Formula & Space group & Case & Functional & Density of states N(E) averaged over approximately E$_{F}$ ± 0.2 eV [states/eV per atom] & Strain energy per atom [meV/atom] & ⟨σ$_{∥}$⟩ (tension positive) [GPa] \\
\hline
WMo & Ama2 & +1.6% biaxial strain in the (010) plane & r2SCAN & 0.380 & 11.71 & 7.291 \\